DFT results

Compound, Space group, System, Theory, Remark, Result, lab value
4H-SiC, -, -, r2SCAN+D3(BJ), doubtful: it includes the strain energy of another functional's geometry, formation energy per atom -0.38 eV/atom, formation enthalpy -66.6 kJ/mol (4H)
Si₇C, No. 38, under biaxial strain of -3.6% in the (001) plane, PBE, -, electronic density of states near the Fermi level (within about 0.2 eV) 0.114 states/eV per atom; strain energy 27.36 meV/atom; mean biaxial stress (tension positive) -6.926 GPa, -